DFT results

Task: estimate the HISS result for oxygen vacancy near the a-ZrO₂/a-Al₂O₃ interface (5.2 Å into the amorphous Al2O3 from interface 1, at a site bonded to 3 Al) (remark: one site in one model; shallow levels aren't counted; a nearby site is lower; a lower state of another sort isn't counted; a lower structure may be missing).
Answer: stable charge with the Fermi level at the VBM of amorphous ZrO2 2 e and stable charge with the Fermi level at the CBM of amorphous ZrO2 0.00 e